NbMo2Se4Te2 (P3m1, No. 156) by rev-vdW-DF2 → formation energy from the elements -0.58 eV per atom
Ru2Te3 (R-3, No. 148) by SevenNet-0 (machine-learned potential) → formation energy from the elements -0.23 eV per atom
SmFeSn (P4/nmm) by PET-OMat-S (machine-learned potential) → formation energy from the elements -0.30 eV per atom
TaWCo4 (P-3m1, No. 164) by r²SCAN → formation energy from the elements 0.06 eV per atom
MgTiIrAl (F-43m, No. 216) by HSE06 → formation energy from the elements -0.80 eV per atom
LuNiPb (P63mc, No. 186) by PET-OMat-S (machine-learned potential) → formation energy from the elements -0.37 eV per atom
Pb2ZrO4 (I4/mmm, No. 139) by MS1 → formation energy from the elements -2.02 eV per atom
HgGaF5 (Immm, No. 71) by LDA (remark: doubtful: it includes the strain energy of another functional's geometry) → formation energy from the elements -2.23 eV per atom
V12Mo2SiGe (Fm-3) by PBEsol → formation energy from the elements -0.22 eV per atom
ZrIrSi (Pnma) by rev-vdW-DF2 (remark: doubtful: it includes the strain energy of another functional's geometry) → formation energy from the elements -1.09 eV per atom
Ag2BiGaSe4 (P-1, No. 2), P-1 order by WC (remark: doubtful: it includes the strain energy of another functional's geometry) → formation energy from the elements -0.29 eV per atom
Ga2Te2S3 (C2/m, No. 12) by PBEsol+D3 (remark: doubtful: it relaxed to a cell whose proportions differ from the given one's by over 8%) → formation energy from the elements -0.42 eV per atom